Computed values

amorphous multicomponent oxide with In, Ga and Zn cations in a mole ratio of 10:1:1, O atom (of a hydroxyl; neighbours Zn at 1.99 Å (which has 5 O), In at 2.25 Å (6 O), In at 2.33 Å (5 O); H at 0.988 Å; 0.99 Å from the defect) at interstitial H (charge +1; as a hydroxyl; nearest metals Zn at 2.5 Å, In at 2.8 Å, In at 2.9 Å, In at 2.9 Å and In at 3.0 Å), 1 eV broadening, energy scale calibrated to ZnO's measured peak | r2SCAN with half a core hole (remark: such values missed their lab check; a learned potential made the glass) | O K-edge XANES onset energy at σ = 0.25 Mb 533.25 eV | intensity-weighted mean energy of the O K-edge absorption (528–548 eV) 540.08 eV | O K-edge XANES peak energy (peak 1 of 2) 535.0 eV | photon energy of O K-edge absorption peak 2 of 2 540.4 eV
amorphous multicomponent oxide with In, Ga and Zn cations in a mole ratio of 5:1:6, O atom (neighbours In at 2.03 Å (which has 5 O), In at 2.08 Å (3 O), In at 2.09 Å (5 O); 2.55 Å from the defect) at an O vacancy (charge 0; the missing O was bonded to 3 In; nearest metals In at 1.5 Å, In at 2.2 Å, In at 2.6 Å, In at 3.5 Å and Zn at 3.5 Å), 1 eV broadening, energy scale calibrated to ZnO's measured peak | r2SCAN with a full core hole (remark: such values missed their lab check; a learned potential made the glass; includes a lasting rearrangement of the glass) | O K-edge XANES onset energy at σ = 0.25 Mb 530.94 eV | intensity-weighted mean energy of the O K-edge absorption (528–548 eV) 538.68 eV | O K-edge XANES peak energy (peak 1 of 4) 533.6 eV | photon energy of O K-edge absorption peak 2 of 4 537.8 eV | O K-edge XANES peak position (peak 3 of 4) 540.9 eV | O K-edge XAS peak position (4th of 4 peaks) 543.5 eV
amorphous multicomponent oxide with In, Ga and Zn cations in a mole ratio of 3:1:1, O atom (neighbours In at 2.07 Å (which has 4 O), Zn at 2.08 Å (4 O), In at 2.16 Å (6 O), In at 2.21 Å (6 O)), defect-free, quenched sample 7, 1 eV broadening, energy scale calibrated to ZnO's measured peak | r2SCAN with a full core hole (remark: such values missed their lab check; a learned potential made the glass) | O K-edge XANES onset energy at σ = 0.25 Mb 531.63 eV | intensity-weighted mean energy of the O K-edge absorption (528–548 eV) 538.45 eV | O K-edge XANES peak energy (peak 1 of 2) 534.2 eV | photon energy of O K-edge absorption peak 2 of 2 537.5 eV
non-crystalline In-Zn oxide of metal composition In:Zn = 1:2, O atom (of a hydroxyl; neighbours Zn at 1.89 Å (which has 4 O), Zn at 1.94 Å (4 O), Zn at 2.05 Å (4 O); H at 1.060 Å; 1.06 Å from the defect) at interstitial H (charge +1; as a hydroxyl; nearest metals Zn at 2.4 Å, Zn at 2.4 Å, Zn at 2.5 Å, Zn at 2.6 Å and In at 2.6 Å), 1 eV broadening, energy scale calibrated to ZnO's measured peak | LAK with a full core hole on r2SCAN geometries (remark: such values missed their lab check; a learned potential made the glass) | O K-edge XANES onset energy at σ = 0.25 Mb 533.41 eV | intensity-weighted mean energy of the O K-edge absorption (528–548 eV) 539.95 eV | O K-edge XANES peak energy (peak 1 of 3) 538.0 eV | photon energy of O K-edge absorption peak 2 of 3 540.1 eV | O K-edge XANES peak position (peak 3 of 3) 546.7 eV
a-InGaZnO4 obtained at a quenching rate of 3 K ps⁻¹, O atom (of a hydroxyl; neighbours Ga at 2.03 Å (which has 5 O), In at 2.26 Å (6 O), Zn at 2.38 Å (5 O); H at 0.968 Å; 0.97 Å from the defect) at interstitial H (charge +1; as a hydroxyl; nearest metals Ga at 2.5 Å, Zn at 2.7 Å, Zn at 2.7 Å, In at 2.8 Å and Zn at 2.8 Å), 1 eV broadening, energy scale calibrated to ZnO's measured peak | r2SCAN with half a core hole (remark: such values missed their lab check; a learned potential made the glass) | O K-edge XANES onset energy at σ = 0.25 Mb 533.66 eV | intensity-weighted mean energy of the O K-edge absorption (528–548 eV) 539.92 eV | O K-edge XANES peak energy (peak 1 of 4) 536.0 eV | photon energy of O K-edge absorption peak 2 of 4 538.1 eV | O K-edge XANES peak position (peak 3 of 4) 540.0 eV | O K-edge XAS peak position (4th of 4 peaks) 543.3 eV
amorphous In-Ga-Zn oxide (In:Ga:Zn = 2:1:1), O atom (neighbours Zn at 2.06 Å (which has 4 O), In at 2.16 Å (5 O), In at 2.20 Å (6 O), In at 2.22 Å (6 O)), defect-free, quenched sample 7, 1 eV broadening, energy scale calibrated to ZnO's measured peak | r2SCAN with a full core hole (remark: such values missed their lab check; a learned potential made the glass) | O K-edge XANES onset energy at σ = 0.25 Mb 531.34 eV | intensity-weighted mean energy of the O K-edge absorption (528–548 eV) 538.15 eV | O K-edge XANES peak energy (peak 1 of 3) 533.7 eV | photon energy of O K-edge absorption peak 2 of 3 535.6 eV | O K-edge XANES peak position (peak 3 of 3) 539.0 eV
Ga2O3 in the amorphous phase, O atom (of a hydroxyl; neighbours Ga at 1.85 Å (which has 4 O), Ga at 1.93 Å (5 O); H at 1.021 Å; 1.02 Å from the defect) at interstitial H (charge +1; as a hydroxyl; nearest metals Ga at 2.3 Å, Ga at 2.3 Å, Ga at 2.5 Å, Ga at 2.5 Å and Ga at 3.1 Å), 1 eV broadening, energy scale calibrated to ZnO's measured peak | LAK with a full core hole on r2SCAN geometries (remark: such values missed their lab check; a learned potential made the glass) | O K-edge XANES onset energy at σ = 0.25 Mb 533.62 eV | intensity-weighted mean energy of the O K-edge absorption (528–548 eV) 540.19 eV | O K-edge XANES peak energy (peak 1 of 4) 534.7 eV | photon energy of O K-edge absorption peak 2 of 4 539.4 eV | O K-edge XANES peak position (peak 3 of 4) 541.0 eV | O K-edge XAS peak position (4th of 4 peaks) 545.5 eV
non-crystalline In-Ga oxide of metal composition In:Ga = 3:1, O atom (neighbours Ga at 1.85 Å (which has 4 O), In at 2.16 Å (5 O), In at 2.24 Å (3 O); 3.08 Å from the defect) at an O vacancy (charge 0; the missing O was bonded to 3 In; nearest metals In at 1.6 Å, In at 2.2 Å, In at 2.6 Å, In at 2.8 Å and Ga at 3.0 Å), 1 eV broadening, energy scale calibrated to ZnO's measured peak | r2SCAN with half a core hole (remark: such values missed their lab check; a learned potential made the glass) | O K-edge XANES onset energy at σ = 0.25 Mb 531.56 eV | intensity-weighted mean energy of the O K-edge absorption (528–548 eV) 538.18 eV | O K-edge XANES peak energy (peak 1 of 3) 534.4 eV | photon energy of O K-edge absorption peak 2 of 3 537.9 eV | O K-edge XANES peak position (peak 3 of 3) 541.6 eV
amorphous Ga-Zn oxide (Ga:Zn = 1:5), O atom (neighbours Zn at 1.95 Å (which has 5 O), Zn at 1.98 Å (4 O), Zn at 1.99 Å (4 O), Zn at 2.02 Å (4 O)), defect-free, quenched sample 3, 1 eV broadening, energy scale calibrated to ZnO's measured peak | LAK with a full core hole on r2SCAN geometries (remark: such values missed their lab check; a learned potential made the glass) | O K-edge XANES onset energy at σ = 0.25 Mb 531.57 eV | intensity-weighted mean energy of the O K-edge absorption (528–548 eV) 538.83 eV | O K-edge XANES peak energy (peak 1 of 5) 533.0 eV | photon energy of O K-edge absorption peak 2 of 5 534.5 eV | O K-edge XANES peak position (peak 3 of 5) 539.5 eV | O K-edge XAS peak position (4th of 5 peaks) 542.7 eV
non-crystalline In-Zn oxide of metal composition In:Zn = 2:1, O atom (neighbours Zn at 2.08 Å (which has 5 O), In at 2.11 Å (6 O), In at 2.11 Å (5 O), In at 2.50 Å (6 O)), defect-free, quenched sample 5, 1 eV broadening, energy scale calibrated to ZnO's measured peak | LAK with a full core hole on r2SCAN geometries (remark: such values missed their lab check; a learned potential made the glass) | O K-edge XANES onset energy at σ = 0.25 Mb 531.67 eV | intensity-weighted mean energy of the O K-edge absorption (528–548 eV) 537.91 eV | O K-edge XANES peak energy (peak 1 of 3) 534.0 eV | photon energy of O K-edge absorption peak 2 of 3 536.8 eV | O K-edge XANES peak position (peak 3 of 3) 539.7 eV
non-crystalline In-Ga oxide of metal composition In:Ga = 2:1, O atom (neighbours In at 2.02 Å (which has 6 O), In at 2.07 Å (5 O), In at 2.14 Å (6 O)), defect-free, quenched sample 2, 1 eV broadening, energy scale calibrated to ZnO's measured peak | LAK with a full core hole on r2SCAN geometries (remark: such values missed their lab check; a learned potential made the glass) | O K-edge XANES onset energy at σ = 0.25 Mb 531.34 eV | intensity-weighted mean energy of the O K-edge absorption (528–548 eV) 538.46 eV | O K-edge XANES peak energy (peak 1 of 3) 532.7 eV | photon energy of O K-edge absorption peak 2 of 3 536.9 eV | O K-edge XANES peak position (peak 3 of 3) 540.4 eV
amorphous multicomponent oxide with In, Ga and Zn cations in a mole ratio of 2:3:1, O atom (neighbours Ga at 1.81 Å (which has 5 O), Ga at 1.83 Å (5 O), In at 2.09 Å (6 O)), defect-free, quenched sample 6, 1 eV broadening, energy scale calibrated to ZnO's measured peak | r2SCAN with a full core hole (remark: such values missed their lab check; a learned potential made the glass) | O K-edge XANES onset energy at σ = 0.25 Mb 532.35 eV | intensity-weighted mean energy of the O K-edge absorption (528–548 eV) 539.32 eV | O K-edge XANES peak energy (peak 1 of 3) 534.1 eV | photon energy of O K-edge absorption peak 2 of 3 539.2 eV | O K-edge XANES peak position (peak 3 of 3) 541.8 eV